DFT results

r²SCAN predicts that Y2Pd3Zn (P63/mmc) has a L* of 79, a color coordinate a* of 0.00, a b* value of 3 and a CIE 1976 a,b chroma of 3.
r²SCAN predicts that LaPd3Ga2 (P6/mmm) has a L* of 80, a color coordinate a* of -2, a b* value of 14 and a CIE 1976 a,b chroma of 14.
r²SCAN gives Mg2AgGa2 (C2/m) a L* of 86, a color coordinate a* of -1, a b* value of -4 and a CIE 1976 a,b chroma of 5.
r²SCAN+rVV10 predicts that Y3Bi2Se (Immm) has a L* of 67, a color coordinate a* of -3, a b* value of 0.00 and a CIE 1976 a,b chroma of 3.
r²SCAN gives Y3MgNi8 (R3m) a L* of 80, a color coordinate a* of 2, a b* value of 5 and a CIE 1976 a,b chroma of 5.
r²SCAN gives Heusler YPd2Bi a L* of 78, a color coordinate a* of 7, a b* value of 20 and a CIE 1976 a,b chroma of 21.
r²SCAN gives La2Ni3RhGa4 (P-4m2) a L* of 81, a color coordinate a* of -1, a b* value of 6 and a CIE 1976 a,b chroma of 6.
r²SCAN predicts that HgIn2F2 (I4/mmm) has a L* of 70, a color coordinate a* of 3, a b* value of -8 and a CIE 1976 a,b chroma of 8.
r²SCAN gives La4PtAl12 (Im-3m) a L* of 82, a color coordinate a* of 0.00, a b* value of 0.00 and a CIE 1976 a,b chroma of 0.00.
r²SCAN gives NdRh2Ge2 (I4/mmm) a L* of 73, a color coordinate a* of 4, a b* value of 4 and a CIE 1976 a,b chroma of 5.
r²SCAN predicts that Cr2GaN (P6_3/mmc) has a L* of 75, a color coordinate a* of 3, a b* value of 2 and a CIE 1976 a,b chroma of 4.
r²SCAN predicts that SrAu4Ga4 (P4_2/nmc) has a L* of 86, a color coordinate a* of 0.00, a b* value of 2 and a CIE 1976 a,b chroma of 2.
r²SCAN gives SrAg2InGe (Imm2) a L* of 76, a color coordinate a* of -3, a b* value of -8 and a CIE 1976 a,b chroma of 8.
r²SCAN+rVV10 gives La10Ga5Br4 (I4/mcm) a L* of 77, a color coordinate a* of -1, a b* value of 2 and a CIE 1976 a,b chroma of 2.
r²SCAN predicts that YAu6Ga (C2/m) has a L* of 85, a color coordinate a* of 0.00, a b* value of 8 and a CIE 1976 a,b chroma of 8.
r²SCAN predicts that V6CrFe2 (P-3m1) has a L* of 81, a color coordinate a* of 1, a b* value of 1 and a CIE 1976 a,b chroma of 2.
r²SCAN gives SrPd3Si (Imma) a L* of 77, a color coordinate a* of 1, a b* value of -1 and a CIE 1976 a,b chroma of 2.
r²SCAN gives Sr2AuSn6 (Amm2) a L* of 82, a color coordinate a* of 0.00, a b* value of 6 and a CIE 1976 a,b chroma of 6.
r²SCAN gives ordered RhIn0.5Ga0.5 (P4/mmm) a L* of 74, a color coordinate a* of 0.00, a b* value of 0.00 and a CIE 1976 a,b chroma of 0.00.
r²SCAN predicts that Sr2Ni5Zn12 (R-3m) has a L* of 79, a color coordinate a* of 5, a b* value of 0.00 and a CIE 1976 a,b chroma of 5.
r²SCAN gives CrFe2GaC (P4/mmm) a L* of 74, a color coordinate a* of 2, a b* value of 4 and a CIE 1976 a,b chroma of 4.
r²SCAN gives CuAmSe2 (P3m1) a L* of 51, a color coordinate a* of 4, a b* value of -6 and a CIE 1976 a,b chroma of 7.
r²SCAN gives Hf3Pd4 (R-3) a L* of 72, a color coordinate a* of 4, a b* value of 7 and a CIE 1976 a,b chroma of 8.
r²SCAN predicts that Zr4ZnAs (P4/mcc) has a L* of 80, a color coordinate a* of -2, a b* value of 6 and a CIE 1976 a,b chroma of 6.
r²SCAN gives HfFe2Al5 (I4/mmm) a L* of 79, a color coordinate a* of -1, a b* value of 4 and a CIE 1976 a,b chroma of 4.
r²SCAN predicts that Au8In2Ga (Immm) has a L* of 86, a color coordinate a* of 0.00, a b* value of 3 and a CIE 1976 a,b chroma of 3.
r²SCAN+U gives Sr2FeTiO6 (Fm-3m) a L* of 38, a color coordinate a* of -3, a b* value of -16 and a CIE 1976 a,b chroma of 17.
r²SCAN gives Hf6PtAl2 (P-62m) a L* of 76, a color coordinate a* of -1, a b* value of -3 and a CIE 1976 a,b chroma of 4.
r²SCAN+rVV10 predicts that Sb2Se (Cmm2) has a L* of 84, a color coordinate a* of -2, a b* value of -4 and a CIE 1976 a,b chroma of 5.
r²SCAN predicts that LaAgAu4 (F-43m) has a L* of 78, a color coordinate a* of 0.00, a b* value of 1 and a CIE 1976 a,b chroma of 1.
r²SCAN gives La6RuPdPt2 (R3) a L* of 76, a color coordinate a* of 1, a b* value of 0.00 and a CIE 1976 a,b chroma of 1.
r²SCAN predicts that Rh6Sn3B2Bi2 (P-62m) has a L* of 74, a color coordinate a* of 2, a b* value of 1 and a CIE 1976 a,b chroma of 2.